Simulation summary

Pt$_2$Hf$_2$S$_3$Se$_5$, point defect As$_{\mathrm{S}}$ (site 1 of 3) in a sheet, substituted fraction x = 1/9 / DFT-HSE06 / electron affinity (EA) 4.98 eV
Al$_3$InP$_2$Sb$_2$(11$\bar{2}$0) surface (R3m), 8.4 Å thick / DFT-HSE06 / electron affinity (EA) 3.93 eV
Zn$_2$Cd$_3$S$_2$Se$_3$(11$\bar{2}$0) surface (R3m), 4.1 Å thick / HSEsol / electron affinity (EA) 3.45 eV
RbKSb2S4(100) slab (C2, #5), 7.6 Å slab / DFT-HSE06 / electron affinity (EA) 2.02 eV
ZrRhAs (F-43m), (110) surface, 8.5 Å film / DFT-PBEsol / electron affinity (EA) 3.83 eV
Ga$_2$Sc$_5$N$_7$(1 0 0) surface (C2/m), 9.8 Å thick / DFT (LDA) / electron affinity (EA) 4.26 eV
CdK$_2$SbH(0 1 0) surface (P2$_1$/m), 4.8 Å thick / mBEEF / electron affinity (EA) 1.47 eV
β-CdAg$_2$I$_4$(1 0 1) surface (I$\bar{4}$2m), 5.7 Å thick / DFT-HSE06 / electron affinity (EA) 3.15 eV
UNa$_4$O$_5$(0 0 1) surface (I4/m), 9.2 Å thick / HISS+SOC / electron affinity (EA) 1.03 eV
Al$_2$PAs(1 0 0) surface (Pmn2$_1$), 3.9 Å thick / DFT (LDA) / electron affinity (EA) 3.97 eV
In2Ga3N3As2 (Cm), (010) surface, 5.4 Å film / r2SCAN+D3(BJ)-ATM / electron affinity (EA) 4.34 eV
Al$_2$InP$_2$Sb(1 0 0) surface (I$\bar{4}$m2), 4.1 Å thick / DFT-r2SCAN / electron affinity (EA) 3.36 eV
WMoSeTe3, neutral W vacancy in a sheet, 36-atom cell / DFT-HSE06 (remark: doubtful) / electron affinity (EA) 4.75 eV
SnBa$_5$S$_6$(0 1 0) surface (C2/m), 19.9 Å thick / DFT-HSE06 / electron affinity (EA) 1.09 eV
AgBaSF(1 0 0) surface (P4/nmm), 4.2 Å thick / DFT-HSE06 / electron affinity (EA) 2.57 eV
Al$_3$InP$_2$As$_2$(11$\bar{2}$0) surface (R3m), 6.0 Å thick / DFT-r2SCAN / electron affinity (EA) 4.84 eV
PbAgSeF(1 0 0) surface (P4/nmm), 12.3 Å thick / r2SCAN+SOC / electron affinity (EA) 3.49 eV
V$_2$Al$_2$O$_7$(0 0 1) surface (C2/c), 4.8 Å thick / DFT-HSE06 / electron affinity (EA) 3.94 eV
IrPS$_3$Se (C2/m), two-dimensional (2D) nanosheet, 2 ML / r2SCAN+D3(BJ)-ATM+SOC / electron affinity (EA) 4.14 eV
Ga$_2$MgTe$_4$ (R$\bar{3}$m), two-dimensional (2D) nanosheet, 2 ML / HSE06+D3 / electron affinity (EA) 4.13 eV
MoTlOI4 (C2), sheet, 3 layers / DFT-r2SCAN (remark: not the ground state) / electron affinity (EA) 5.18 eV
In$_3$P$_2$As(0 1 0) surface (Cc), 18.9 Å thick / DFT-PBEsol / electron affinity (EA) 4.33 eV
Rb2NaMnO4 (P21/m), (010) surface, 5.9 Å film / DFT-r2SCAN / electron affinity (EA) 1.52 eV
Hf3TiS5Se3, sheet / DFT-HSE06 / electron affinity (EA) 5.16 eV